DFT results

| Formula | Space group | Case | Theory | Remark | Result |
|---|---|---|---|---|---|
| IrSi | Pnma | bound He–vacancy pair, with the vacancy on the Si site,, He with 6 Ir and 2 Si neighbors, including vacancy formation, chemical potentials from gaseous He and pure Si | RPBE on rescaled r²SCAN geometries | not checked against measurements | E_sol (no ZPE) 4.89 eV; heat of solution with the ZPE correction calculated in r2SCAN 4.96 eV |
| (101) surface of α-cristobalite SiO2 with 4.9 Q³ silanols/nm² | - | band of the O-H stretch of OH bonded to Hf (the highest in wavenumber of 3 such; one mode per cell) at the reacting site before the step Hf-O-H* + InMe3 → Hf-O-InMe2* + CH4 (earlier: HfCl4 binds at O-H and loses Cl as HCl, then H2O replaces the grafted group's Cl with OH, releasing HCl (three times)), slab model with a cell area of 1.6 nm² | DFT (PBEsol) | not checked against measurements | integrated IR absorption intensity per cell, polarised along the surface normal 110 km/mol |
| Ni(CH2CHCH2)Cp adsorbed on Ni-terminated δ-Ni2Si(100) (axes b < a < c) precovered with 2.9 N(CH3)2 per nm² | - | periodic surface cell of 1.05 square nanometres | rev-vdW-DF2 | - | adsorbate net charge from Bader charge analysis -0.61 e; ΔWF on adsorption 0.05 eV; upper end of the adsorbate's harmonic vibrational spectrum 3161 cm-1 |
| a single Ni adatom on Rh(110) | - | - | DFT (PBEsol) | the same calculation in r2SCAN+rVV10 missed its lab check on metal adatoms | adatom adsorption energy, E_ads = E(slab+atom) − E(slab) − E(atom) -5.135 eV |
| transition state of the gas-phase ligand exchange Ru(C2H5)Cp(CO)2 + Al(CH3)3 → Ru(C2H5)(CH3)(CO)2 + Al(CH3)2Cp | - | step 1 of 2 on the singlet surface | ωB97X-V | - | Ru–C distance (bond broken in the reaction) 2.32 angstrom; MBO of the Ru–C bond that breaks in the reaction 1.08; Al–C distance (bond broken in the reaction) 2.00 angstrom; MBO of the Al–C bond that breaks in the reaction 0.93; Ru–C distance (bond formed in the reaction) 2.79 angstrom; Mayer bond order of the Ru–C bond formed in the reaction 0.16 |
| Ru(0001) (clean) | - | band of the C-H stretch of CH3 bonded to N (the 2nd highest in wavenumber of 7 such; 2 modes per cell) at the reacting site after the step Ta(NMe2)5 → Ta(NMe2)4* + NMe2*, slab model with a cell area of 1.0 nm² | DFT (PBEsol) | such values missed their lab check in r2SCAN+rVV10; another conformer than in r2SCAN+rVV10; the product may have lower forms | intensity-weighted mean harmonic frequency 3036 cm-1 |
| amorphous In-Zn oxide (In:Zn = 1:2) | - | O atom (bonded to 3 In and 1 Zn; 3.06 Å from the defect) at an O vacancy (charge +2; the missing O was bonded to 1 In and 3 Zn; nearest metals Zn at 1.8 Å, In at 2.5 Å, Zn at 2.5 Å, Zn at 2.6 Å and In at 3.3 Å) | DFT (r2SCAN) | such values missed their lab check; a learned potential made the glass; includes a lasting rearrangement of the glass | C_Q(¹⁷O) -2.41 MHz; EFG tensor asymmetry 0.75 |
| surface step Si2H6* + I* → SiH3SiH2* + HI* on the Mo/Si-terminated (110) surface of tetragonal MoSi2 | - | - | r²SCAN+rVV10//rev-vdW-DF2 | not checked against measurements; an adsorbate has partly split | ΔrE for separately adsorbed species 0.88 eV |
| alpha-Al2O3 | R-3c | hydrogen in an interstitial position neighboring substitutional calcium on the aluminum site, charge +1, spin 1/2, about C1 symmetry, nucleus: Ca with 7 O at 2.08 to 2.89 Å and 1 H at 2.15 Å, part of the defect, 3.99 Å from the atom with the most spin | hybrid DFT (HSE06) | the isotropic part lacks core polarization | a_iso for calcium-43 -13.6 MHz; anisotropic ⁴³Ca hyperfine constant b (A∥ = a + 2b) -3.31 MHz |
| amorphous InGaZnO_x (In/Ga/Zn molar ratio 2/1/3) | - | O atom (bonded to 2 In, 1 Ga and 1 Zn at 1.92 to 2.19 Å), pristine structure from quench run 3 | r²SCAN with semicore states | such values missed their lab check; a learned potential made the glass | C_Q(¹⁷O) 1.09 MHz |
| (0001)-oriented β-Si3N4 with 6.0 NH2 and 6.0 NH surface species per nm² | - | band of the twist of NH2 bonded to Hf and Si (mixed with the rock of NH2 bonded to Si; the higher in wavenumber of 2 such; one mode per cell) at the reacting site after the step N-H* + N-Hf(NH2)3* → (N)2Hf(NH2)2* + NH3 (earlier: HfCl4 binds at N-H and loses Cl as HCl, then NH3 replaces the grafted group's Cl with NH2, releasing HCl (three times)), slab model with a cell area of 1.5 nm² | r²SCAN+rVV10 | not checked against measurements; the product may have lower forms | integrated IR absorption intensity per cell, polarised along the surface normal 5.2 km/mol |
| SiH2I2 adsorbed on Ru/Si-terminated CsCl-type RuSi(110) precovered with 5.1 I per nm² | - | periodic surface cell of 0.97 square nanometres | rev-vdW-DF2 | - | smallest bond length between I of the adsorbate and Ru of the surface 2.83 angstrom; longest I-Si bond length in the adsorbate 2.52 angstrom; longest Si-H bond length in the adsorbate 1.49 angstrom |
| the reaction SiH2F2* → SiH2F* + F* on Ni/Si-terminated NiSi(010) (axes b < a < c) | - | - | harmonic transition-state theory on r²SCAN+rVV10//rev-vdW-DF2 | the same calculation in rev-vdW-DF2 missed its lab check on barriers; a bond is so stretched that an adsorbate may be little more than its pieces | log10 kb (s⁻¹ per site, unit coverages) at 300 °C 0.3 |
| 4H-SiC | P63mc | vanadium (V, which isn't a vacancy) on Si's site next to interstitial H, 4H polytype, charge +1, spin 1/2, on the quasi-cubic site of Si, about C1 symmetry, nucleus: Si with 4 C at 1.85 to 1.95 Å and 1 V at 2.58 Å, 2.58 Å from the atom with the most spin | PBEsol on HSE06 geometries | - | Voronoi atomic spin population ρ 0.013 electrons |
| monoclinic ZrO2 | - | substitutional silicon on the zirconium site neighboring substitutional chlorine on the oxygen site, charge 0, spin 1/2, on the O site with 3 Zr at a mean 2.09 Å, about C1 symmetry, nucleus: O with 4 Zr at 2.14 to 2.30 Å, 3.83 Å from the atom with the most spin | r²SCAN on HSE06 geometries | this charge is never the stable one | e²qQ/h for ¹⁷O -0.56 MHz; Voronoi atomic spin population ρ 0.030 electrons |
| CH2C(O)O(a) → CHC(O)O(a) + H(a) on the Ir(100) facet | - | - | rev-vdW-DF2 | - | length of the breaking C-H bond in the transition state 1.45 angstrom; absolute value of the transition-state imaginary frequency, frozen slab 654 cm-1; Bader charge on the adsorbate in the transition state (net) -0.68 e; ZPE correction to Ea,fwd -0.14 eV |